Computed values

Pd8Te (I4/mmm) by r2SCAN -> Re ε_r at 633 nm wavelength -15, imaginary dielectric function ε_2(633 nm) 19
Ca3Pt4Si4 (Immm) by r2SCAN -> average Bader volume of Ca 13.2 Å^3, average Bader volume of Pt 26.7 Å^3, average Bader volume of Si 16.1 Å^3
YIn2SnSe4 (P2/m) by r²SCAN+rVV10 -> average Bader volume of Y 15.4 Å^3, average Bader volume of In 24.2 Å^3, average Bader volume of Sn 24.0 Å^3, average Bader volume of Se 31.8 Å^3
tetragonal CrRuZn (I4mm, #107) by r2SCAN -> volume per atom 13.4 Å3/atom
monoclinic Sr2Rh2Ge (C2/c, #15) by r2SCAN -> partial DOS of Sr 4d states at E_F per eV and Sr atom 0.32, partial DOS of Rh 4d states at E_F per eV and Rh atom 0.61, partial DOS of Ge 4s states at E_F per eV and Ge atom 0.046, partial DOS of Ge 4p states at E_F per eV and Ge atom 0.74
orthorhombic Ba3Cu2Sn7 (Cmmm, #65) by r2SCAN -> Re ε_r at 633 nm wavelength -6.3, imaginary dielectric function ε_2(633 nm) 17
cubic LaRu4P12 (Im-3, #204) by r2SCAN -> number of electrons in occupied 3p states per P atom 3.3, centroid of the occupied P 3p PDOS (E_F = 0) -3.86 eV
AgSn2Bi (R-3m) by r²SCAN+rVV10 -> average Bader volume of Ag 20.5 Å^3, average Bader volume of Sn 26.3 Å^3, average Bader volume of Bi 30.6 Å^3
CaZn11Si (C2/m) by r2SCAN -> abs. cross section per particle volume (small sphere in water, 400–700 nm) 7.5 μm²/μm³, abs. cross section per particle volume (small sphere in water, 700–1350 nm) 2.3 μm²/μm³
Zr2Ni2Sn (P4/mbm) by r2SCAN -> imaginary dielectric function ε_2 (interband only) at 3 eV 18, imaginary dielectric function ε_2 (interband only) at 5 eV 9.6
tetragonal silicon diselenide (I-42d, #122) by r²SCAN+rVV10 -> in-plane (ab) hole effective mass 1.0 m_e, effective hole mass along the crystallographic c axis 1.2 m_e
orthorhombic Y2Ir3Si5 (Ibam, #72) by r2SCAN -> intensity reflection coefficient at 450 nm 39 %, intensity reflection coefficient at 550 nm 38 %, intensity reflection coefficient at 633 nm 42 %, intensity reflection coefficient at 650 nm 44 %
orthorhombic MgZr5Ni6 (Immm, #71) by r2SCAN -> plasma frequency 3.19 eV, rms band velocity at the Fermi level 2.76 ×10⁵ m/s, ρλ 14.7 ×10⁻¹⁶ Ω m², lowest plasma frequency ω_p 2.62 eV, largest principal plasma frequency 3.47 eV, figure of merit ρλ along the optimal transport axis 12.5 ×10⁻¹⁶ Ω m²
CeScO3Cl (C2/m) by r2SCAN -> effective mass of holes in the b direction 1.4 m_e, m_h* (3° from c*) 2.2 m_e, hole band mass in a direction inclined at 3° to [100] 4.2 m_e
monoclinic Sr3PdGa10O20 (C2/m, #12) by r2SCAN -> splitting of the top two valence bands 0.24 eV
Ti2RhPd (I4/mmm) by r2SCAN -> avg. Bader charge (Ti) 1.34 e, avg. Bader charge (Rh) -1.45 e, avg. Bader charge (Pd) -1.24 e
triclinic Rb2WClF6 (P1, #1) by r²SCAN+U -> net magnetic moment μ 0.10 Bohr magnetons per atom
cubic Laves phase NpFe2 by r2SCAN -> abs. cross section per particle volume (small sphere in water, 400–700 nm) 11 μm²/μm³, abs. cross section per particle volume (small sphere in water, 700–1350 nm) 3.2 μm²/μm³
tetragonal Ca2Pd5Sb2 (P4/mmm, #123) by r2SCAN -> plasma frequency 4.79 eV, rms band velocity at the Fermi level 7.46 ×10⁵ m/s, ρλ 16.9 ×10⁻¹⁶ Ω m², lowest plasma frequency ω_p 4.69 eV, largest principal plasma frequency 4.98 eV, figure of merit ρλ along the optimal transport axis 16.3 ×10⁻¹⁶ Ω m²
tetragonal WNi9Sb2 (P4/mmm, #123) by r2SCAN -> number of electrons in occupied 5d states per W atom 5.0, centroid of the occupied W 5d PDOS (E_F = 0) -4.07 eV, number of electrons in occupied 3d states per Ni atom 8.9, centroid of the occupied Ni 3d PDOS (E_F = 0) -2.32 eV, number of electrons in occupied 5s states per Sb atom 1.6, centroid of the occupied Sb 5s PDOS (E_F = 0) -11.14 eV
triclinic Na4Ge2Se5 (P-1, #2) by r²SCAN+rVV10 -> energy above the convex hull 0.0 meV per atom, atomisation energy per atom 3.33 eV atom⁻¹, density 3.88 g/cm³ [expt.: Na4Ge2Se5 (monoclinic): density 3.77 g/cm³ (X-ray density)]
orthorhombic La2Pt3Si (Pmm2, #25) by r2SCAN -> imaginary dielectric function ε_2 (interband only) at 0.5 eV 56, imaginary dielectric function ε_2 (interband only) at 0.75 eV 54, imaginary dielectric function ε_2 (interband only) at 1 eV 39, imaginary dielectric function ε_2 (interband only) at 1.25 eV 29, imaginary dielectric function ε_2 (interband only) at 1.5 eV 20, imaginary dielectric function ε_2 (interband only) at 2 eV 14
delafossite copper indium oxide (R-3m, #166) by GW (G0W0@r²SCAN) -> renormalisation factor Z at the valence-band maximum 0.68, quasiparticle residue at the bottom of the conduction band 0.76
triclinic Y4Ti3O12 (P-1, #2) by r2SCAN -> elastic stiffness constant C44 49.3 GPa, elastic stiffness constant C55 61.2 GPa, elastic stiffness constant C66 83.7 GPa, elastic stiffness constant C14 -4.8 GPa, elastic stiffness constant C15 25.7 GPa, elastic stiffness constant C16 9.1 GPa
orthorhombic MgMnB4 (Cmmm, #65) by r2SCAN -> elastic stiffness constant C44 130 GPa, elastic stiffness constant C55 157 GPa, elastic stiffness constant C66 164 GPa
monoclinic Pt3Ag7 (C2/m, #12) by r2SCAN -> D(E_F) with spin-orbit interaction 0.34 per eV per atom
rhombohedral Li7N2I (R3m, #160) by r2SCAN -> m_e* 0.35 m_e
hexagonal K6HgS4 (P63mc, #186) by r²SCAN+rVV10 -> closest Hg–S contact distance 2.60 angstrom, closest K–S contact distance 3.08 angstrom
triclinic CoMnB2O5 (P-1, #2) by r²SCAN+U -> number of electrons in occupied 2p states per O atom 5.1, oxygen 2p band centre (filled states only, valence band top at zero) -4.33 eV
hexagonal Sc5ZnIn3 (P63/mcm, #193) by r2SCAN -> closest Sc–Zn contact distance 2.83 angstrom, closest Sc–In contact distance 2.93 angstrom, first-neighbor distance r(Sc–Sc) 3.11 angstrom
SnSb4Te7 (P-3m1) by r²SCAN + spin-orbit coupling -> magnitude of the valence-band spin splitting 0.00 meV, valence-band spin-splitting constant 0.00 eV Å, spin splitting of the conduction band 0.00 meV, SOC-induced spin-splitting parameter α (conduction band) 0.00 eV Å
tetragonal Hf2MoSn (P4/mmm, #123) by r2SCAN -> D(E_F) 0.38 per eV per atom